Calculated properties

Calculations on the gas-phase ion-pair formation e⁻ + Mo(NtBu)Br2 → Mo(NtBu)Br⁺ + Br⁻ + e⁻ with PBE0-D3(BJ)//ωB97X-D3(BJ) (remark: not checked against measurements) yield an Eth (thermochemical, 0 K) of 7.60 eV.
Calculations on Mo at an interstitial site (Moᵢ) in cubic zinc telluride with HSE06 (remark: a lower state may be missing; a charge may not be stable; this method missed its lab check) yield a highest thermodynamically stable charge state of 3 e.
Calculations on an O atom (bonded to 2 In and 1 Zn; to 3 In and 1 Zn without the defect; 3.82 Å from the defect) at interstitial H (charge +1; as a hydroxyl; nearest metals Zn at 2.5 Å, In at 2.7 Å, In at 2.7 Å, In at 2.7 Å and Zn at 2.9 Å) in amorphous InGaZnO_x (In/Ga/Zn molar ratio 2/1/3) with HSE06 on r2SCAN geometries (remark: such values missed their lab check; a learned potential made the glass; includes a lasting rearrangement of the glass) yield a C_Q(¹⁷O) of -5.31 MHz.
With ωB97M-V/SMD//B3LYP-D4, we obtain for the wet-etch step in which aqueous HF₂⁻ breaks the Si-Ge bond of the SiGe cluster model SiH₃-GeH₃ (3 further explicit waters, etchant at 1 mol/L, associative path) (remark: this method missed its lab check; ωB97M-V's barriers for Ge and SiGe are far above those from measured etch rates) a Gibbs energy of activation at 25 °C taken as the largest increase from the reactants or any preceding minimum of 79.5 kJ mol⁻¹, a log10 of the Eyring rate constant per bond (s⁻¹) at 25 °C and 1 M etchant of -1.1 and a decimal logarithm of the second-order Eyring rate coefficient per bond in dm³ mol⁻¹ s⁻¹ at 25 °C and infinite dilution of -1.1.
Calculations on a complex of a C antisite on the Si site and a P dopant on a Si site (C_Si–P_Si) in 4H-carborundum in P6₃mc (4H polytype, charge +1, C1 symmetry, local vibrational mode: the 7th highest of 7, in a phonon gap) with r²SCAN (remark: its lab check passed, but had no case like this) yield a Δω_harm (¹²C→¹³C at defect C) of -0.5 1/cm.
Calculations on t-phase Hf₀.₅Zr₀.₅O₂ (space group P42/nmc) with 6.25 cation% Ge and 6.25 cation% Ti (stress-free, one quasi-random Hf14Zr14Ge2Ti2O64 cell) with r2SCAN+rVV10 (remark: not checked against measurements) yield a calculated electronic band gap (counting any defect levels) of 3.3 eV.
Calculations on the gas-phase dissociative ionization e⁻ + TiClBr2 → TiBr2⁺ + Cl + 2 e⁻ with PBE0-D3(BJ)//ωB97X-D3(BJ) (remark: not checked against measurements) yield an Eth (thermochemical, 0 K) of 12.38 eV.
With B3LYP-D4/C-PCM, we obtain for aqueous-phase scission by HCl of the In–N linkage in the [In(OH)₃–NH₂]⁻ cluster representing InN in basic solution (3 further explicit waters, etchant at 1 mol/L, its parts already together, a path on which the metal first binds the new group) (remark: this method missed its lab check; the metal has fewer neighbors than in many solids, so may react far more easily than its film; the metal may hold too few waters; ωB97M-V's barriers on metals are below measured ones) a Gibbs energy change at 25 °C on going from the structure at the foot of the ωB97M-V barrier to the one at its top of 35.8 kJ mol⁻¹.
Calculations on a complex of a C dopant on a N site and H at an interstitial site (C_N–Hᵢ) in 2H-aluminium nitride (charge +1, spin 1/2, about Cs symmetry, nucleus: Al with 3 N at 1.84 to 1.85 Å and 1 C at 2.22 Å, 2.22 Å from the atom with the most spin) with DD-PBE0 on HSE06 geometries yield a ²⁷Al quadrupolar coupling constant of 21.5 MHz and a spin density integrated over the atom's Voronoi cell of 0.053 electrons.
With RPBE//r2SCAN+rVV10, we obtain for the reaction AlHMe2 → C2H6Al* + H* (by C-H scission, on the surface's metal atoms; AlHMe2 = hydridodimethylaluminium) on clean (100)-oriented TiN surface (1.16 nm² cell) (remark: not checked against measurements) a reaction energy from the separated reactants to the adsorbed products of 0.15 eV.
Calculations on the second transition state in the aqueous cleavage of the Si-N bond of SiF-NH at a corner of the cage Si4(NH)6, whose other corners bear H (a cluster model of silicon nitride) by HF2⁻ (3 further explicit waters, etchant at 1 mol/L, associative path; at this point: Si-N breaks) with ωB97M-V/SMD//B3LYP-D4 yield a Wiberg bond index of the Si–N bond to the leaving group of 0.18, a partial charge on the central Si from IAO population analysis of 1.90 e and an intrinsic atomic orbital (IAO) charge of the departing nitrogen of -1.00 e.
With HSE06 (relaxed in HSE06), we obtain for O at an interstitial site in amorphous In-Ga-Zn oxide (In:Ga:Zn = 1:4:1 at. ratio) (mean over sites) (remark: a learned potential made the glass; not checked against measurements, and a related check on crystals missed) a transition level ε(1-/0) measured down from the CBM of 0.91 eV, a transition level ε(2-/1-) measured down from the CBM of 1.70 eV, a transition level ε(2-/0) measured from the VBM of 1.71 eV, a transition level ε(1-/0) measured from the VBM of 2.10 eV and a transition level ε(2-/1-) measured from the VBM of 1.31 eV.
With r²SCAN, we obtain for a vacant Si site near the interface between a SiO₂ overlayer and Si₀.₇₅Ge₀.₂₅(110) constrained to the in-plane lattice of Si (4.5 Å into the Si0.75Ge0.25 from interface 2, at a site bonded to 1 Ge + 3 Si) (remark: one site in one model; one charge is only metastable; a nearby site is lower; a lower state of another sort isn't counted; the same calculation in HSE06 missed its lab check) a (-1/-2) charge transition level above the VBM of Si₀.₇₅Ge₀.₂₅ of 0.61 eV.
With r²SCAN, we obtain for an In atom (neighbours O at 2.09, 2.13, 2.24, 2.26, 2.27 and 2.29 Å; nearest metal Ga at 3.07 Å; 4.62 Å from the defect) at an O vacancy (charge +1; the missing O was bonded to 3 In; nearest metals In at 1.8 Å, In at 2.3 Å, In at 2.4 Å, Ga at 2.9 Å and Ga at 3.5 Å) in a-InGaZnO₄ cooled at a rate of 3 × 10¹² K/s (remark: a learned potential made the glass; it may ionize in a larger cell; this form is never the stable one in HSE06) an integrated s spin density within the atom's PAW sphere of 0.005 electrons, a spin-up minus spin-down p occupancy of the atom's PAW sphere of 0.001 electrons and a d component of the site-projected spin magnetisation (PAW sphere) of 0.000 electrons.
Calculations on an O atom (bonded to 4 In and 1 Zn at 1.94 to 2.56 Å) in a-InZnO (In:Zn = 2:1) (defect-free, quenched sample 1) with LAK on r2SCAN geometries (remark: such values missed their lab check; a learned potential made the glass) yield a C_Q(¹⁷O) of 1.83 MHz.
With r²SCAN, we obtain for a N antisite on the Ga site (N_Ga) in wurtzite gallium mononitride in P6₃mc (charge +1, C3v symmetry, local vibrational mode: the highest of 5, 2-fold degenerate) (remark: may lie within the host's longitudinal optical band) a mode frequency (harmonic) of 772 1/cm, a harmonic vibrational frequency ω calculated with the smaller number of displacements used for comparing DFT functionals of 776 1/cm and a ν̃_harm (¹⁴N → ¹⁵N at the defect's N) of 762 1/cm.
With scalar-relativistic r2SCAN, we obtain for an isolated neutral As–Tl atom pair (lowest electronic state found) a ΔE from the lowest to the next-lowest electronic configuration found at R = 0.35 Å of 0.10 eV, a ΔE from the lowest to the next-lowest electronic configuration found at R = 0.45 Å of 0.66 eV, a ΔE from the lowest to the next-lowest electronic configuration found at R = 0.5 Å of 0.31 eV, a ΔE from the lowest to the next-lowest electronic configuration found at R = 0.6 Å of 0.63 eV, a ΔE from the lowest to the next-lowest electronic configuration found at R = 1.8 Å of 0.80 eV and a ΔE from the lowest to the next-lowest electronic configuration found at R = 2 Å of 0.05 eV.
Calculations on zinc blende Al0.75Sc0.25N with Ca on 4.17% of the cation sites and Zr on 4.17% of the cation sites (stress-free, one quasi-random Al32Sc12Zr2Ca2N48 cell) with r²SCAN (remark: not checked against measurements) yield a total energy difference with respect to the wurtzite phase of 125.1 meV per formula unit.
With r2SCAN+rVV10, we obtain for a C atom (bonded to H and 2 C; one of 5 alike) of intact adsorbed MgCp2 on clean α-Al₂O₃(0001) surface (coverage 0.73 per nm²) (remark: partly dissociated, with a bond stretched by over 18%) an interatomic distance between bonded C and H atoms of 1.08 Å, a shortest C-C bond distance of 1.38 Å, a max. C-C bond distance of 1.42 Å and a height h above the top non-H atom of the adsorbate-free slab of 3.0 Å.
Calculations on the reaction Ni(CH2CHCH2)(Cp)* → Ni(cyclo[CCHCHCHCH])(CH2CHCH2)* + H* on Ni-terminated δ-Ni2Si(100) (axes b < a < c) with RPBE//rev-vdW-DF2 (remark: close to its periodic image, so may depend on the cell's size; the barrier may be too low, as DFT didn't follow the whole path) yield a forward activation barrier from the adsorbed reactant of 1.56 eV and a transition-state energy referenced to the vapour-phase reactant of 0.26 eV.
Calculations on cyclic CH(O)CH₂CH₂CHCHCH₂CH₂CH adsorbed on the Rh(211) surface with rev-vdW-DF2 yield a net Bader charge of the adsorbate of -0.54 e, a Δφ on adsorption at 1.07 nm² per adsorbate of -0.83 eV and a maximum harmonic vibrational wavenumber of the adsorbate of 2997 1/cm.
Calculations on a Ga dangling bond (backed by three N) near the interface of Si3N4 on GaN(1-100) (0.7 Å into the GaN from interface 1, total charge 0, reaction: Ga• + H2 → Ga-H + H) with r²SCAN (remark: one path at one site in one model; the end was held apart, and is no minimum; a doubtful saddle; no saddle lies above both ends; only H's modes are counted; not checked against measurements) yield a change in forward barrier height due to zero-point energy, for hydrogen of -0.168 eV, a ΔE_ZPE‡ (forward, D) of -0.119 eV, a change in reverse barrier height due to zero-point energy, H case of 0.000 eV, a ZPE correction to the reverse activation energy (D) of 0.000 eV, a ZPE correction to the reaction energy (H) of -0.168 eV and a ZPE(final state) − ZPE(initial state), D isotope of -0.119 eV.
With r2SCAN+rVV10, we obtain for one HF molecule in amorphous carbon hydrogenated to 36 at.% H (model composition C₉₆H₅₄) (at one cell's bottleneck, in a ring of 24 C atoms, centred 1.69 Å from the nearest atom of the undisturbed glass, closest contact H to C 1.76 Å, at the transition state) (remark: the glass is a bond-switching model) a highest harmonic vibrational wavenumber of the guest in the rigid glass of 3270 1/cm, a 2nd highest harmonic vibrational wavenumber of the guest in the rigid glass of 730 1/cm, a 3rd highest harmonic vibrational wavenumber of the guest in the rigid glass of 570 1/cm, a 4th highest harmonic vibrational wavenumber of the guest in the rigid glass of 360 1/cm and a 5th highest harmonic vibrational wavenumber of the guest in the rigid glass of 150 1/cm.
Calculations on gaseous BMe2(OSiH3) (name: dimethyl(siloxy)borane) with PBE0-D3(BJ)//ωB97X-D3(BJ) (remark: not checked against measurements) yield a vertical IP of 10.06 eV and an ionization energy (adiabatic) of 9.26 eV.
With optB88-vdW//r2SCAN+rVV10, we obtain for tricarbonyl(trimethylenemethane)ruthenium adsorbed on a full inhibitor layer of aniline (bound by aniline → aniline*; 1.8 per nm²) on clean (111) surface of platinum (1.67 nm² cell) (remark: not checked against measurements; it binds more strongly between the inhibitors) an energy of molecular adsorption, with negative values meaning bound of -0.79 eV.
With r²SCAN, we obtain for S substituting for Ni at the metastable form of the coincidence interface of Si-terminated NiSi2(111) with O-terminated α-quartz SiO2(0001) (substituting for Ni 0.9 Å from the interface plane, one solute atom per 0.88 nm², matched at 7:4 surface cells, rotated by 19.1°, SiO2 strained by 2.4% and 2.4%) (remark: not checked against measurements; an idealized interface, with no sites tried inside the SiO2; the partner has distorted; the clean interface may be only metastable; the solute relaxes over 1 Å off that site) a solute segregation energy, referenced to a substitutional site in bulk NiSi₂ (negative values favour segregation) of -2.54 eV.
With ωB97M-V/SMD//B3LYP-D4, we obtain for HF₂⁻-induced Si–C bond scission in Si(OSiH₃)(OH)₂–CH₃ (low-k OSG cluster model) in aqueous solution (3 further explicit waters, etchant at 1 mol/L, associative path) (remark: this method missed its lab check) a gas-phase electronic contribution to the activation free energy at 25 °C of 50.3 kJ mol⁻¹, a continuum solvation correction ΔΔG_solv to the free-energy barrier at 25 °C of 48.8 kJ mol⁻¹, a zero-point vibrational energy (ZPVE) contribution to the Gibbs energy of activation at 25 °C of 3.3 kJ mol⁻¹, a thermal contribution to the activation enthalpy (excluding zero-point energy) at 25 °C of 1.2 kJ mol⁻¹ and a −TΔ‡S (25 °C) of 50.1 kJ mol⁻¹.
Calculations on an As dopant on a Ge site (As_Ge) in argutite (germanium oxide) (charge +1) with HSE06 yield an As–O distance to the 4 nearest O neighbors of 1.83 Å, a radial force constant kr between As and each of its 4 nearest O neighbours of 9.1 eV/Å², an As–O distance (5th to 6th nearest O atoms) of 1.86 Å and an As–O stretching force constant for the 5th to 6th nearest O atoms of 5.3 eV/Å².
With RPBE//rev-vdW-DF2, we obtain for the (102) surface plane of orthorhombic rhodium monosilicide in Pnma (outer planes as cut: Rh/Si/RhSi/Si at depths of 0.0/0.1/0.5/0.8 Å, axes: 5.6 × 3.1 × 6.4 Å) (remark: not checked against measurements) a surface energy of 2.1 J m⁻².
Calculations on a Ga atom (bonded to 4 O; 2.72 Å from the defect) at interstitial H (charge -1; as H on metal; nearest metals Ga at 1.6 Å, Ga at 2.0 Å, Ga at 2.7 Å, Ga at 2.8 Å and Ga at 3.2 Å) in amorphous-phase Ga₂O₃ with LAK on r2SCAN geometries (remark: such values missed their lab check; a learned potential made the glass; usually not the lowest form at this charge) yield a ⁷¹Ga NMR quadrupolar coupling parameter C_Q of -22.1 MHz.
Calculations on the loss of one O atom from adsorbed OBO to the Ru(0001) surface, leaving BO* and O* with rev-vdW-DF2 (remark: not checked against measurements) yield a ΔE of reaction with adsorbates at infinite separation of 0.06 eV.
Calculations on a shorted PbTiO₃ FeCAP (P4mm phase, (001) orientation) with RuO₂-terminated SrRuO₃(001) on both sides (17 cation planes thick, ending in PbO, cubic perovskite SrRuO3 strained to fit the film, abrupt single-domain model, with Ba in place of all the outermost cations at its top interface, polarized toward the top interface, at the interface that the polarization points away from) with r2SCAN+rVV10 (remark: not checked against measurements) yield a d(outermost film cations–first electrode plane) of 2.25 Å, a buckling Δz of the first electrode plane of 0.10 Å, a σ_Bader (electrode half next to the interface) of -0.14 e/nm², a Bader atomic charge averaged over the film's outermost O atoms of -1.13 e and a largest outward offset of the film's O from its terminal cation layer of 0.22 Å.